Simulation summary

Al4Ga2P3As3 (Pmm2, #25), neutral Al-site vacancy (site 2 of 4), pure-element reservoirs, 24-atom supercell; r2SCAN; E_f 4.9 eV
Zn2NiCo(110) (Fm-3m, #225), film thickness 6.0 Å; vdW-DF2; density of electronic states g(E) within roughly 0.2 eV on either side of the Fermi level 1.014 states/eV per atom; spin polarization near E_F -58.47 %; maximum atom-resolved spin moment 0.888 μB
Ir2CaB2, (010)-cut slab, thickness of about 9 Å, with substitution of the outermost Ca by Gd; HSE06; density of electronic states g(E) within roughly 0.2 eV on either side of the Fermi level 0.240 states/eV per atom; spin polarization near E_F 3.31 %; maximum atom-resolved spin moment 7.076 μB
Y2NO(10-10) (R-3m, #166), film thickness 9.8 Å; PBEsol; surface formation energy 2.0 J/m^2
LiGeBiTe3 (P3m1); r2SCAN; electron band mass 0.25 m_e
Ca9Sn3O2 (P-3m1), Ga substituting for Sn (site 2 of 2), 1 in 6; HSE06 (remark: doubtful: it includes the strain energy of another functional's geometry); ΔE_sub 1.6 eV
VLaN2 (P3121, #152); LDA (remark: doubtful: it includes the strain energy of another functional's geometry); formation energy per atom -1.6 eV atom⁻¹
A15 Cr3Ge, As replacing Ge, substitution level 1/8; HSE06; density of electronic states g(E) within roughly 0.4 eV on either side of the Fermi level 0.515 states/eV per atom
AuGeAs2 (I-42d, #122), neutral As-site vacancy, supercell size: 32 atoms; HSE06; density of electronic states g(E) within roughly 0.4 eV on either side of the Fermi level 0.356 states/eV per atom
MnCo2Al4 (R-3m), neutral Al interstitial, 42-atom cell, from the pure elements; r2SCAN; E_f 0.6 eV
AgCs2Cl(001) (Cmcm, #63), film thickness 4.9 Å; AM05 (remark: doubtful: it includes the strain energy of another functional's geometry); surface formation energy 0.2 J/m^2
Rb2PtH6 (Fm-3m), (110) surface, 6.0 Å film; rVV10; ionisation energy 5.5 eV
IrRhSrGe2 (I-4m2, #119), neutral Ge-on-Rh antisite defect, pure-element reservoirs, 25-atom supercell; HSE06 (remark: doubtful: it includes the strain energy of another functional's geometry); E_f 3.3 eV
MgTe (R-3m), As substituting for Te, 1 in 14; r²SCAN+D4 (remark: doubtful: it includes the strain energy of another functional's geometry); ΔE_sub 1.9 eV
ZrTiSn, (001) film, about 8 Å thick (on the ordered crystal's own axes), with Ga for the outermost Sn; HSE12; magnetic moment 0.5 Bohr magnetons per atom
Sn3Rh4As (Pm, #6), Ni replacing Rh (next to 1 As, 2 Rh and 5 Sn), substitution level 1/16; AM05 (remark: doubtful: it includes the strain energy of another functional's geometry); ΔE_sub 0.4 eV
LiNbO3-type zinc metagermanate; LDA; average volume per atom 9 Å³/atom
VTi2C3 (I4/mmm, #139); r²SCAN+rVV10; density of electronic states g(E) within roughly 0.4 eV on either side of the Fermi level 0.344 states/eV per atom
Ni3Fe2Mn (Amm2, #38); HISS; density of electronic states g(E) within roughly 0.2 eV on either side of the Fermi level 0.273 states/eV per atom; spin polarization near E_F -20.98 %; maximum atom-resolved spin moment 3.842 μB
Os7Yb4Ge6 (Im-3m, #229), neutral Ge-site vacancy, pure-element reservoirs, 34-atom supercell; PET-OMat-S (machine-learned potential); E_f 2.9 eV
NaTePO5 (P-1, #2); PBEsol+D3(BJ) (remark: doubtful: it includes the strain energy of another functional's geometry); formation energy per atom -1.9 eV atom⁻¹
Ti6CN3(001) (P21/m, #11), film thickness 8.3 Å; SCAN+rVV10; workfunction 3.7 eV
PdMoTi2 (Fm-3m, #225), neutral Mo-on-Pd antisite defect, supercell size: 32 atoms; r2SCAN; average outward displacement of the defect's nearest neighbors -0.036 Å; maximum change in position of a host atom 0.036 Å
Ga4InCd3Zn4 (I4mm, #107); PBEsol; calculated bandgap 0.0 eV